First-principles data

r²SCAN predicts that Mg2O4Ru in P4_122 has a largest atomic moment of 1.22 μB, a magnetisation of 0.00 T and a lead of parallel spins over the best other order of -3 meV per magnetic atom.

r²SCAN gives dicobalt nitride in Pnnm a largest atomic moment of 1.10 μB, a magnetisation of 0.00 T, a size of the spin polarisation at Fermi level of 0.00 % and a lead of parallel spins over the best other order of -28 meV per magnetic atom.